First-principles data

## wurtzite GaN with Mg on 8.33% of the cation sites and Hf on 8.33% of the cation sites, (0001) film at 0% biaxial strain, one quasi-random Ga40Mg4Hf4N48 cell
r²SCAN results
remark: not checked against measurements
thickness-extensional coupling factor squared, k_t²: 3.9 %

## Ca-Si co-doped wurtzite GaN with 12.5% Ca and 12.5% Si on the cation sites, stress-free, Ga₃₆Ca₆Si₆N₄₈ SQS supercell, one configuration
r2SCAN+rVV10 results
remark: not checked against measurements
thickness-extensional coupling factor squared, k_t²: 2.3 %

## w-AlN with 12.5% of the cation sites occupied by Mg and 12.5% by Zr (dopants in fully substituted c-axis columns), Al₃₆Mg₆Zr₆N₄₈ cell at its equilibrium lattice parameters
GGA-PBEsol results
remark: the same calculation in r2SCAN+rVV10 missed its lab check
thickness-extensional coupling factor squared, k_t²: 12.5 %

## B-substituted wurtzite AlN (8.33% cation-site substitution), stress-free, Al₄₄B₄N₄₈ SQS supercell, one configuration
r²SCAN results
remark: the same calculation in r2SCAN+rVV10 missed its lab check
thickness-extensional coupling factor squared, k_t²: 5.0 %

## Sr-Si co-doped wurtzite AlN with 12.5% Sr and 12.5% Si on the cation sites, stress-free, Al₃₆Sr₆Si₆N₄₈ SQS supercell, one configuration
HSE results
remark: the same calculation in r2SCAN+rVV10 missed its lab check
thickness-extensional coupling factor squared, k_t²: 3.8 %

## Lu-substituted wurtzite Ga₀.₇₅Sc₀.₂₅N (8.33% cation-site substitution), stress-free, Ga₃₂Sc₁₂Lu₄N₄₈ SQS supercell, one configuration
r²SCAN results
remark: not checked against measurements
thickness-extensional coupling factor squared, k_t²: 10.6 %

## Lu-substituted wurtzite AlN (33.3% cation-site substitution), (0001) film, εxx = εyy = +1%, single SQS cell (Al₃₂Lu₁₆N₄₈)
LDA results
remark: the same calculation in r2SCAN+rVV10 missed its lab check
thickness-extensional coupling factor squared, k_t²: 23.1 %

## wurtzite GaN with Hf on 6.25% of the cation sites and compensating vacancies on 2.08% of the cation sites, stress-free, one quasi-random Ga44Hf3N48 cell
r²SCAN results
remark: not checked against measurements
thickness-extensional coupling factor squared, k_t²: 2.0 %

## wurtzite ZnO with Be on 25% of the cation sites, (0001) film at +1% biaxial strain, one quasi-random Zn36Be12O48 cell
r2SCAN+rVV10 results
remark: not checked against measurements
thickness-extensional coupling factor squared, k_t²: 8.0 %

## wurtzite ZnO with Be on 4.17% of the cation sites, stress-free, one quasi-random Zn46Be2O48 cell
HSE results
remark: not checked against measurements
thickness-extensional coupling factor squared, k_t²: 6.7 %

## Dy-substituted wurtzite GaN (16.7% cation-site substitution), stress-free, Ga₄₀Dy₈N₄₈ SQS supercell, one configuration
r2SCAN+rVV10 results
remark: not checked against measurements
thickness-extensional coupling factor squared, k_t²: 4.8 %

## Zn-W co-doped wurtzite AlN with 12.5% Zn and 4.17% W on the cation sites, stress-free, Al₄₀Zn₆W₂N₄₈ SQS supercell, one configuration
GGA-PBEsol results
remark: the same calculation in r2SCAN+rVV10 missed its lab check
thickness-extensional coupling factor squared, k_t²: 8.0 %

## Mg-Zr co-doped wurtzite AlN with 8.33% Mg and 8.33% Zr on the cation sites, (0001) film, εxx = εyy = -2%, single SQS cell (Al₄₀Mg₄Zr₄N₄₈)
GGA-PBEsol results
remark: the same calculation in r2SCAN+rVV10 missed its lab check
thickness-extensional coupling factor squared, k_t²: 6.8 %

## Be-Sn co-doped wurtzite GaN with 4.17% Be and 4.17% Sn on the cation sites, stress-free, Ga₄₄Be₂Sn₂N₄₈ SQS supercell, one configuration
r²SCAN results
remark: not checked against measurements
thickness-extensional coupling factor squared, k_t²: 1.4 %

## Mg-Ti co-doped wurtzite AlN with 8.33% Mg and 8.33% Ti on the cation sites, stress-free, Al₄₀Mg₄Ti₄N₄₈ SQS supercell, one configuration
HSE results
remark: the same calculation in r2SCAN+rVV10 missed its lab check
thickness-extensional coupling factor squared, k_t²: 10.2 %

## Y-substituted wurtzite GaN (33.3% cation-site substitution), (0001) film, εxx = εyy = -3%, single SQS cell (Ga₃₂Y₁₆N₄₈)
GGA-PBEsol results
remark: not checked against measurements
thickness-extensional coupling factor squared, k_t²: 3.1 %

## wurtzite AlN with Gd on 4.17% of the cation sites, stress-free, one quasi-random Al46Gd2N48 cell
r2SCAN+rVV10 results
remark: this method missed its lab check
thickness-extensional coupling factor squared, k_t²: 7.2 %

## wurtzite GaN with B on 16.7% of the cation sites, (0001) film at +2% biaxial strain, one quasi-random Ga40B8N48 cell
LDA results
remark: not checked against measurements
thickness-extensional coupling factor squared, k_t²: 2.6 %

## hexagonal wurtzite Al₀.₆₇Sc₀.₃₃N with compensating cation and N vacancies at sublattice site fractions of 2.08% and 2.08% respectively, stress-free, Al₃₁Sc₁₆N₄₇ SQS supercell, one configuration
r²SCAN results
remark: the same calculation in r2SCAN+rVV10 missed its lab check
thickness-extensional coupling factor squared, k_t²: 21.5 %

## Mg-substituted wurtzite ZnO (16.7% cation-site substitution), (0001) film, εxx = εyy = -1%, single SQS cell (Zn₄₀Mg₈O₄₈)
GGA-PBEsol results
remark: not checked against measurements
thickness-extensional coupling factor squared, k_t²: 6.7 %

## B-substituted wurtzite Al₀.₆₇Sc₀.₃₃N (16.7% cation-site substitution), (0001) film, εxx = εyy = -2%, single SQS cell (Al₂₄Sc₁₆B₈N₄₈)
LDA results
remark: the same calculation in r2SCAN+rVV10 missed its lab check
thickness-extensional coupling factor squared, k_t²: 12.0 %

## Sr-Zr co-doped wurtzite AlN with 25% Sr and 25% Zr on the cation sites, stress-free, Al₂₄Sr₁₂Zr₁₂N₄₈ SQS supercell, one configuration
r²SCAN results
remark: the same calculation in r2SCAN+rVV10 missed its lab check
thickness-extensional coupling factor squared, k_t²: 15.1 %

## Gd-substituted wurtzite Al₀.₇₅Sc₀.₂₅N (16.7% cation-site substitution), stress-free, Al₂₈Sc₁₂Gd₈N₄₈ SQS supercell, one configuration
GGA-PBEsol results
remark: the same calculation in r2SCAN+rVV10 missed its lab check
thickness-extensional coupling factor squared, k_t²: 20.5 %

## wurtzite GaN with B on 8.33% of the cation sites, (0001) film at +3% biaxial strain, one quasi-random Ga44B4N48 cell
LDA results
remark: not checked against measurements
thickness-extensional coupling factor squared, k_t²: 3.3 %